DFT results

HfZrCrN3 (space group P3m1) by PET-OMat-S (machine-learned potential) => mean atomic volume 10.8 Å³/atom